compound, space group, case, method, remark, result
ordered Ga0.625Al0.375Sb, "Cm, monoclinic", "Si substituting for Al (site 2 of 3), on 1 of 6 sublattice sites", WC, doubtful: it includes the strain energy of another functional's geometry, substitution energy E_sub 1.20 eV
NbWMo2Se8, Imm2, -, r2SCAN+rVV10, -, a-axis length 3.348 Å; cell length b 25.99 Å; unit-cell edge length c 5.795 Å
Ir3NiB3, "R-3, rhombohedral", -, DFT (PBEsol), -, density of states within about 0.4 eV of the Fermi energy 0.361 states/eV per atom
Nb2NiSi2, "Immm, orthorhombic", "vanadium substituting for Nb, with 25% vanadium", DFT (PBEsol), -, density of states within about 0.4 eV of the Fermi energy 0.417 states/eV per atom
Ag4Cu3Al, "R3m, rhombohedral", -, DFT (PBEsol), without LO-TO splitting, maximum zone-center phonon frequency (no LO-TO splitting) 293 cm^-1
Ni8In2P, "P4/mmm, tetragonal", "O substituting for P, on 1 of 4 sublattice sites", hybrid DFT (HSE06), -, density of states within about 0.4 eV of the Fermi energy 0.415 states/eV per atom
(11-20)-oriented Zr2ZnN surface, "R-3m, rhombohedral", film thickness 6.5 Å, hybrid DFT (HSE06), -, density of states within about 0.2 eV of the Fermi energy 0.532 states/eV per atom
BaRhCu2, "R3m, rhombohedral", -, hybrid DFT (HSE06), -, density of states within about 0.2 eV of the Fermi energy 0.361 states/eV per atom; avg. Fermi velocity vF 6.952 10⁵ m/s
TaW3SSe7, "Cm, monoclinic", "neutral W vacancy defect (next to 2 S and 4 Se), 24-atom cell, chemical potentials of the pure elements", optB88-vdW, doubtful: it includes the strain energy of another functional's geometry, formation energy 4.44 eV
Cd4Zn4Se7Te, "P3m1, trigonal", "Sb substituting for Se (site 7 of 7), with 14.3% antimony", HSE12, doubtful, total magnetization of the cell 0.003 μB; maximum local spin moment 0.017 μB
(001)-oriented BaH4O2Br2 surface, "C2/c, monoclinic", film thickness 11.4 Å, DFT (PBEsol), -, E_vac − E_CBM 2.08 eV
Ba2YO3F, "P4/nmm, tetragonal", -, BLYP, doubtful, directionally averaged hole effective mass (harmonic mean) 2.463 m_e